DFT results

Calculations on the (110) facet of LiAg2Ge (space group Fm-3m) (11.4 Å slab) with GGA-PBE yield a near-Fermi-level density of states (DOS, window half-width ≈ 0.2 eV) of 0.218 states/eV per atom. With GGA-PBE, we obtain for the (010) facet of IrPtGe2 (space group Pmn2_1) (11.0 Å slab) a near-Fermi-level density of states (DOS, window half-width ≈ 0.2 eV) of 0.494 states/eV per atom. With GGA-PBE, we obtain for Li2CuAlAs2 (space group R3m) a near-Fermi-level density of states (DOS, window half-width ≈ 0.2 eV) of 0.049 states/eV per atom. With LDA, we obtain for a two-dimensional crystal of HfSeTe (space group P3m1) (layer count 2) a near-Fermi-level density of states (DOS, window half-width ≈ 0.2 eV) of 0.233 states/eV per atom.